Simulation summary

When Ge on Si's site next to interstitial H in β-Si3N4 (P63/m) (charge -1, atom: N with 1 H at 1.01 Å and 2 Si at 1.69 Å, 1.0 Å from the defect) is calculated with DFT (r2SCAN), the Bader charge of N (ground state) is -2.04 e and the change in the Bader charge of N (from the perfect crystal) is 0.29 e.